With DFT (PBEsol), we obtain for the band of the antisymmetric Co-C stretch of CH bonded to two C and Co (2 modes per cell) at the reacting site after the step CoCp(CO)2 → Co(C5H5)(CO)* + CO* on bare Rh(111) surface (simulation cell of 1.0 nm²) (remark: such values missed their lab check in r2SCAN+rVV10; the product may have lower forms) a harmonic vibrational frequency (intensity-weighted average) of 368 1/cm.
Calculations on an ordered monolayer of the carboxylic acid C7H5F9O2 (R-COOH → RCOO* + H*, R = 1H,1H,2H,2H-perfluorohexyl, H* on a surface anion) on bare rutile SnO2(110) (3.11 molecules per nm², 2 per cell) with BEEF-vdW on rev-vdW-DF2 geometries (remark: not checked against measurements; sensitive to the slab's thickness) yield an average reaction energy per adsorbate (uncoated surface and gas as reference, negative = favourable) of -2.43 eV.
With HSE06 on r2SCAN+rVV10 geometries, we obtain for GaN (wurtzite), In content 8.33% of cation sites ((0001) layer under equibiaxial strain of -3%, one Ga44In4N48 special quasi-random cell, domain-wall-free polarity inversion through the h-BN-like layered structure) a computed E_gap (at the transition state) of 2.55 eV.
Calculations on the aqueous cleavage of the Si-H bond of Si(OSiH3)(SiH3)2-H (a cluster model of silicon's native oxide) by acid hydrolysis with H3O⁺ (3 additional explicit water molecules, 1 M etchant, associative pathway, not the lowest path found) with ωB97M-V/C-PCM//B3LYP-D4 (remark: this method missed its lab check; a structure keeps a stray imaginary mode; probably too high, as the hydronium must stay beside the bond) yield an overall free-energy barrier ΔG‡ (25 °C, largest climb from the reactants or any earlier minimum) of 144.9 kJ mol⁻¹.
Calculations on the step in which adsorbed Al(CH3)2Cl and adsorbed Ti(CH3)Cl3 react to give adsorbed Al(CH3)2Cl2 and adsorbed Ti(CH3)Cl2 on Al-terminated Al3Ti(110) with harmonic transition-state theory on RPBE//rev-vdW-DF2 (remark: an adsorbate has partly split; further bonds break past the saddle) yield a log10 of the site-normalized forward rate constant in s⁻¹ at unit coverages, 200 °C of 3.1, a log10 of the site-normalized forward rate constant in s⁻¹ at unit coverages, 300 °C of 4.7 and a log10 of the site-normalized forward rate constant in s⁻¹ at unit coverages, 400 °C of 5.9.
Calculations on Hf on Si's site next to interstitial F in alpha-quartz SiO2 (P3221) (net spin 0 μB at charge +1 and 1 μB at charge 0, in a metastable form at charge +1) with DD-r2SCAN + one-dimensional multiphonon theory with HSE06 coupling (remark: the same atoms are lower as another defect; a lower electronic state was found; one vibration describes it poorly; such values missed their lab check badly, and real capture can be far faster) yield a σp (direct multiphonon, 300 K, q = 0) of 2e-20 cm².
Calculations on a C atom (bonded to 2 H, N and C; one of 3 alike) of intact adsorbed NEt3 on pristine Co(0001) (θ = 1.19 nm⁻²) with r2SCAN on r2SCAN+rVV10 geometries yield a ground-state Bader charge of C of 0.32 e.
With HSE06 hybrid DFT, we obtain for the complex formed by a lithium atom occupying a gallium lattice site and a sulfur atom occupying a nitrogen lattice site in hexagonal GaN (global-minimum configuration found for each charge state) (remark: its two charges lie on unlike sites or axes; not checked against measurements) a CTL (0/-1) referenced to the valence band edge, cell volume changed hydrostatically by -1.5% of 0.804 eV, a CTL (0/-1) referenced to the valence band edge, cell volume changed hydrostatically by +1.5% of 0.841 eV, a (0/-1) charge transition level above the VBM at -2% biaxial strain in the (001) plane of 0.664 eV, a (0/-1) charge transition level above the VBM at +2% biaxial strain in the (001) plane of 0.876 eV, a CTL (0/-1) from the valence band edge at -1% strain, [100] uniaxial loading, most favourable orientation of 0.762 eV and a CTL (0/-1) from the valence band edge at +1% strain, [100] uniaxial loading, most favourable orientation of 0.821 eV.
With RPBE, we obtain for Mn diffusion along the Σ11 (332)[1-10] symmetric tilt grain boundary in fcc Cu (remark: the same calculation in r2SCAN missed its lab check) a Q along [1-10] (formation + migration) of 1.07 eV and a Q along [11-3] (formation + migration) of 1.52 eV.
Calculations on the elementary step Ir(cyclo[C(CHCH3)CHCHCHCH])(COD)* → Ir(COD)* + cyclo[C(CHCH3)CHCHCHCH]* over Ir(211) (cod: 1,5-cyclooctadiene) with harmonic transition-state theory on rev-vdW-DF2 (remark: this method missed its lab check on barriers; an adsorbate's ring lies on the surface, and has nearly left its metal) yield a log10 of the forward rate constant in s⁻¹ at 200 °C of 6.8, a log10 of the forward rate constant in s⁻¹ at 300 °C of 7.8 and a log10 of the forward rate constant in s⁻¹ at 400 °C of 8.6.
Calculations on the band of the antisymmetric Mg-O stretch of O bonded to Hf and three Mg (one mode per cell) at the reacting site after the step O-H* + Hf(NMe2)4 → O-Hf(NMe2)3* + HNMe2 on hydroxylated MgO(111), with 13.1 bridging OH per nm² (simulation cell of 0.9 nm²) with r2SCAN+rVV10 (remark: the product may have lower forms) yield a bond length averaged over the stretching bonds of 2.022 angstrom and a Cartesian IFC between the bonded atoms in the bond direction of 3.7 eV/Å².
With optB88-vdW//rev-vdW-DF2, we obtain for the reaction Cu(cod)* → Cu* + cod* on Al/Cu-terminated η2-CuAl(001) (axes b < c < a) (cod: 1,5-cyclooctadiene) (remark: the same calculation in rev-vdW-DF2 missed its lab check) an intrinsic activation energy of the surface step, from the adsorbed reactant of 0.70 eV.
With detailed balance with unit sticking on rev-vdW-DF2, we obtain for TiCpCl3 adsorbed on Si/Ti-terminated C54-TiSi2(131) (axes a < b < c) (remark: this method missed its lab check on binding energies; some starts fell apart, so it may be short-lived) a base-10 logarithm of the desorption rate constant in s⁻¹ at 200 °C of -11.2, a base-10 logarithm of the desorption rate constant in s⁻¹ at 300 °C of -6.2 and a base-10 logarithm of the desorption rate constant in s⁻¹ at 400 °C of -2.6.
With HSE06 on r2SCAN geometries, we obtain for a Ga atom (bonded to 4 O at 1.77 to 1.88 Å) in amorphous gallium-zinc oxide (5:1 Ga:Zn) (defect-free, melt-quenched sample 7) (remark: such values missed their lab check; a learned potential made the glass) a ⁷¹Ga quadrupole coupling constant (C_Q) of -22.1 MHz.
With r2SCAN+rVV10, we obtain for acetylacetone (enol) adsorbed on bare β-Si3N4(10-10) (associative (non-dissociative) adsorption at 0.76 nm⁻²) (remark: not checked against measurements; at best metastable, as a reacted form is lower in r2SCAN+rVV10; a bond of the surface opens) an adsorbate binding energy Eb (more negative = stronger binding) of -3.46 eV.
With r2SCAN meta-GGA, we obtain for a Ga atom (bonded to 4 O at 1.78 to 1.84 Å) in amorphous In-Ga oxide (In:Ga = 1:2) (defect-free, quenched sample 7) (remark: such values missed their lab check; a learned potential made the glass) a ⁷¹Ga quadrupole coupling constant (C_Q) of 9.9 MHz and a ηQ of 0.54.
With HSE06 ΔSCF on r2SCAN+rVV10 geometries, we obtain for an N atom (in C6H18HfN3; bonded to 2 C and Hf, and to Ga of the surface; one of 2 alike) of the adsorbed product of the step Hf(NMe2)4 → Hf(NMe2)3* + NMe2* on bare β-Ga2O3(010) (coverage 0.73 per nm²) (remark: its lab check passed, but had no case like this; the surface is metastable, as it has a lower form; the product may have lower forms) a N 1s BE (vs. E_vac of the adsorbate-free surface, one-point calibration to experiment) of 404.76 eV.
Calculations on MgZnO2:Mo (space group Pmc2₁) with Mo substituting 12.5% of Mg, [Mo_Mg] = 2.6×10²¹ cm⁻³ (ordered alloy, periodic array of neutral dopants, at the undoped r2SCAN lattice, site symmetry 1, no spin-orbit coupling) with LAK on r2SCAN geometries (remark: not checked against measurements; the host is distorted throughout the cell; another form is close in energy, and other methods may prefer it) yield a computed mean energy of the in-gap dopant band (minority spin, VBM = 0) of 2.39 eV, a computed lowest energy of the in-gap impurity band in the minority-spin channel with respect to the valence band edge of 1.96 eV, a computed energy above Ev of the top of the minority-spin impurity band in the band gap of 2.55 eV, an occupancy of the minority-spin in-gap impurity band of 100 %, a proportion of the impurity-induced minority-spin gap states residing on molybdenum of 26 % and a fraction of the minority-spin in-gap impurity band localized on the nearest neighbors of Mo of 16 %.
Calculations on diffusion of O on interstitial sites along the (101) twin boundary in NiSi of MnP type with DFT (PBEsol) (remark: not checked against measurements; some host atoms leave their sites in the lowest form) yield a defect segregation energy with respect to bulk NiSi (negative = bound) of -1.74 eV.
Calculations on a Se vacancy with added 2 H near the interface of amorphous Al2O3 on monolayer WSe2 (z = 1.6 Å into the WSe2 monolayer, with z = 0 at interface 1) with HSE06+D3(BJ) (remark: one site in one model; includes a wider rearrangement of the stack; this method missed its lab check) yield an ε(+2/+1) − E_VBM (monolayer WSe2) of 0.37 eV, an ε(+1/0) − E_VBM (monolayer WSe2) of 1.06 eV, an ε(0/-1) − E_VBM (monolayer WSe2) of 1.21 eV, an ε(0/-2) − E_VBM (monolayer WSe2) of 1.35 eV and an ε(-1/-2) − E_VBM (monolayer WSe2) of 1.49 eV.
With RPBE//rev-vdW-DF2, we obtain for the reaction Ti(CH3)2Cp2(g) + SiH4(g) → TiSi(s) + 16/7 CpH(g) + 2 H2(g) + 4/7 CH4(g) (remark: this method missed its lab check, putting depositions too far uphill) a ΔE_elec of reaction of 0.04 eV, a reaction free energy ΔG(T = 200 °C, pi = 1 bar for each gas) of -1.89 eV, a reaction free energy ΔG(T = 300 °C, pi = 1 bar for each gas) of -2.25 eV and a reaction free energy ΔG(T = 400 °C, pi = 1 bar for each gas) of -2.62 eV.
Calculations on Os on Ti's site in rutile TiO2 (P42/mnm) (charge 0, spin 1, about D2h symmetry, nucleus: Ti with 6 O at 1.91 to 2.00 Å, 3.59 Å from the atom with the most spin, mean of 4 alike) with r2SCAN on HSE06 geometries (remark: hardly checked against measurements for such a metal; in a test radical the isotropic part was over 25% off the all-electron value) yield a ⁴⁷Ti Fermi contact term a_iso of -0.68 MHz and an A_dip(⁴⁷Ti) (A∥ = A_iso + 2A_dip) of -0.35 MHz.
Calculations on Pd on Al's site in wurtzite AlN (P63mc) (charge -3, no free-carrier scattering, 1e20 defects/cm³, averaged over directions) with PBEsol (partly with r2SCAN force constants) + T-matrix and Boltzmann transport (remark: the same calculation in r2SCAN missed its lab check on dopants that give free carriers; the defect's scattering is probably a little low; from a small supercell, whose images affect the defect strongly; rough, as an atom is too loosely held to be harmonic) yield a κL (300 K, defect IFC perturbation only) of 113 W m⁻¹ K⁻¹.
With r2SCAN meta-GGA, we obtain for a Zn atom (bonded to 5 O; 2.49 Å from the defect) at interstitial H (charge +1; as a hydroxyl; nearest metals Zn at 2.3 Å, Ga at 2.5 Å, Zn at 2.5 Å, In at 2.7 Å and Ga at 2.9 Å) in amorphous InGaZnO_x (In/Ga/Zn molar ratio 2/1/2) (remark: not checked against measurements; a learned potential made the glass; without the cell's charged background, about 0.2 eV higher per unit of positive charge; with the core hole its sign may differ) an initial-state zinc 1s core-electron binding energy minus its mean value in the film without defects of -0.19 eV and a ΔEB(Zn 1s, initial state) with respect to the same site in the defect-free cell of 0.05 eV.
Calculations on anatase TiO2 with 2 Zn for Ti and 4 Sb for Ti in 12 formula units (lowest arrangement found, stress-free, space group Cc, the ideal anatase cell's axes a ≤ b, single domain at 0 K and fixed strain) with DFT (PBEsol) (remark: the same calculation in r2SCAN+rVV10 missed its lab check) yield a mean static dielectric constant ε0 of 25.0, a total (electronic + ionic) dielectric constant along a of 21.5, a total (electronic + ionic) dielectric constant along b of 37.6 and a static permittivity parallel to the c axis of 15.9.
Calculations on the complex formed by a silicon atom occupying an arsenic lattice site and a silicon atom occupying a gallium lattice site in zinc-blende GaAs (charge 0, atom: Si with 1 Si at 2.34 Å and 3 Ga at 2.40 Å, part of the defect) with HSE06 ΔSCF on r2SCAN geometries (remark: such values missed their lab check; one k-point can split like atoms by about 0.3 eV; the frozen core may make Si's shifts 10 to 20% too large) yield a Si 2p core-level shift with respect to Si_Ga in the +1 charge state of -2.42 eV.
With r2SCAN on r2SCAN+rVV10 geometries, we obtain for the reaction Si-O + NH3 → Si-NH2 + H-O of one molecule with one Si-O bond in borosilicate glass with a 4:15 molar ratio of boron to silicon (model composition Si30B8O72) (single typical site: bond length 1.61 Å, Si under attack with 4 O neighbors, departing O with 2 Si neighbors and a bond angle of 153°) (remark: not checked against measurements; the glass is a bond-switching model; other bonds change too) an energy of the molecular precursor state relative to the gas-phase molecule plus the empty glass of -0.46 eV.
With r2SCAN meta-GGA, we obtain for a Zn atom (bonded to 4 O; 3.88 Å from the defect) at an O vacancy (charge 0; the missing O was bonded to 3 Ga; nearest metals Ga at 1.6 Å, Ga at 1.7 Å, Zn at 3.4 Å, Zn at 3.4 Å and Ga at 3.5 Å) in amorphous Ga-Zn oxide (Ga:Zn = 2:1) (remark: not checked against measurements; a learned potential made the glass; includes a lasting rearrangement of the glass; with the core hole its sign may differ) an initial-state zinc 1s core-electron binding energy minus its mean value in the film without defects of 0.76 eV and a ΔEB(Zn 1s, initial state) with respect to the same site in the defect-free cell of 0.57 eV.
With ωB97M-V/SMD//B3LYP-D4, we obtain for the aqueous cleavage of the Mo-O bond of MoO2(OH)-OMoO2OH (a cluster model of MoO3) by HF2⁻ with NH4⁺ (3 further explicit waters, etchant at 1 mol/L, its parts already together, a path on which the metal first binds the new group) (remark: this method missed its lab check; includes the metal's uptake of water; the metal may hold too few waters; forms with a further bridge, which can be much lower, were left out) a relative Gibbs energy of the pre-reactive complex (25 °C, separated reactants as zero) of 2.3 kJ mol⁻¹, a Gibbs free energy of the intermediate (bond intact, new non-water ligand on the metal) relative to the separated reactants at 25 °C of -29.5 kJ mol⁻¹ and a ΔGPC relative to isolated reactants (T = 25 °C) of -4.4 kJ mol⁻¹.
With r2SCAN meta-GGA, we obtain for the complex formed by a lanthanum atom occupying a hafnium lattice site and an interstitial hydrogen atom in m-HfO2 (charge state -2) (remark: such values missed their lab check) a ΔEB(O 1s) w.r.t. perfect bulk (initial-state approx., 1 atom, 4.0 Å from defect center) of -0.53 eV.
Calculations on the reaction Al-O + NH3 → Al-NH2 + H-O of one molecule with one Al-O bond in non-crystalline Al3O3N (at one 1.78 Å bond picked for a low transition state and for a low product, with the attacked Al bonded to 4 O and 1 N, and the leaving O to 3 Al at angles of 131° and 134° to the bond) with r2SCAN+rVV10 (remark: a learned potential made the glass; other bonds change too) yield a change in zero-point energy on forming the prereaction complex from the gas-phase molecule and the empty glass of 0.17 eV.
Calculations on scandium diffusion by exchange with a vacancy in Ti3SiC2 (No. 194) (Si-site substitutional–vacancy pair, vacancy also on the Si site) with RPBE on r2SCAN geometries (remark: the same calculation in r2SCAN missed its lab check; diffusion in real samples may be far faster) yield a Q with thermal equilibrium vacancies (relative to bulk Si) of 2.91 eV.